{"compound": "trigonal PtSi2As4", "space_group": "P-3", "method": "r2SCAN+rVV10", "enthalpy of formation [eV atom⁻¹]": -0.29}
{"compound": "monoclinic ThZrSe2S2", "space_group": "P21/m", "method": "r2SCAN+rVV10", "enthalpy of formation [eV atom⁻¹]": -1.84}